PBE0-D3(BJ)//ωB97X-D3(BJ) run on the gas-phase insertion SiH2I2 + GeH2 → GeH2ISiH2I finished: molar reaction enthalpy Δ_rH at T = 298 K = -197.4 kJ/mol
PBE0-D3(BJ)//ωB97X-D3(BJ) run on gas-phase reaction Ti(N(CH3)2)4 + SiH3NHSiH3 → Ti(N(SiH3)2)(N(CH3)2)3 + HN(CH3)2, second reactant: a molecular model of an imide bridge; surface modeled: silicon nitride (remark: not checked against measurements) finished: molar reaction enthalpy Δ_rH at T = 298 K = -29.3 kJ/mol
r2SCAN-D4//ωB97X-D3(BJ) run on gas-phase reaction AlCl3 + CH3SH → Al(CH3S)Cl2 + HCl finished: molar reaction enthalpy Δ_rH at T = 298 K = 45.4 kJ/mol
PBE0-D3(BJ)//ωB97X-D3(BJ) run on ligand-exchange pathway from TiH3Br + SiH4 to TiH4 + SiH3Br in the gas phase (remark: not checked against measurements) finished: molar reaction enthalpy Δ_rH at T = 298 K = 128.9 kJ/mol
PW6B95-D3(BJ)//ωB97X-D3(BJ) run on gas-phase reaction HfCp2Cl2 + Si(OH)(NH2)3 → Hf(OSi(NH2)3)CpCl2 + CpH, second reactant: a molecular model of a silanol on nitride; surface modeled: silicon nitride (remark: not checked against measurements; the new group bends back onto the metal, which a surface may not allow) finished: molar reaction enthalpy Δ_rH at T = 298 K = -26.0 kJ/mol
CCSD(T)//ωB97X-D3(BJ) run on gas-phase reaction between SiCl(CH3)3 and SiHCl yielding the insertion product CH3Si(CH3)2SiHCl2 finished: molar reaction enthalpy Δ_rH at T = 298 K = -169.1 kJ/mol
CCSD(T)//ωB97X-D3(BJ) run on gas-phase reaction Si(OCH3)(OH)3 + H2O → Si(OH)4 + CH3OH finished: molar reaction enthalpy Δ_rH at T = 298 K = 3.8 kJ/mol
r2SCAN-D4//ωB97X-D3(BJ) run on gas-phase ligand exchange YCp3 + AlCl3 → YCp2Cl + AlCpCl2 (remark: not checked against measurements) finished: molar reaction enthalpy Δ_rH at T = 298 K = 0.8 kJ/mol
PW6B95-D3(BJ)//ωB97X-D3(BJ) run on the gas-phase protolysis Ga(CH3)I2 + HI → GaI3 + CH4 finished: molar reaction enthalpy Δ_rH at T = 298 K = -127.6 kJ/mol
r2SCAN-D4//ωB97X-D3(BJ) run on the gas-phase protolysis Ti(NH2)CpCl2 + NH3 → Ti(NH2)2CpCl + HCl (remark: the same calculation in ωB97M-V missed its lab check on transition metals' reaction enthalpies) finished: molar reaction enthalpy Δ_rH at T = 298 K = 95.3 kJ/mol
PBE0-D3(BJ)//ωB97X-D3(BJ) run on gas-phase metathesis reaction Sb(N(CH3)2)3 + AlH3 ⟶ SbH(N(CH3)2)2 + AlH2(N(CH3)2) (remark: not checked against measurements) finished: molar reaction enthalpy Δ_rH at T = 298 K = -84.7 kJ/mol
r2SCAN-D4//ωB97X-D3(BJ) run on gas-phase reaction ReF6 + HCl → ReClF5 + HF (remark: the same calculation in ωB97M-V missed its lab check on transition metals' reaction enthalpies; strong spin-orbit coupling is left out) finished: molar reaction enthalpy Δ_rH at T = 298 K = 9.9 kJ/mol